First-principles data

r2SCAN+rVV10 predicts that the band of the umbrella of CH3 bonded to Si (2 modes per cell) at the reacting site after the step O-H* + SiMe3(OMe) → O-SiMe2(OMe)* + CH4 on amorphous SiO₂ surface model (OH coverage = 4.1 nm⁻²) (lateral cell size 1.5 nm²) (remark: such values missed their lab check in r2SCAN+rVV10; one small patch, and a learned potential made the glass; the product may have lower forms) has an ω_harm (intensity-weighted mean) of 1280 cm-1 and a harmonic wavenumber with deuterium substituted for hydrogen of 1021 cm-1.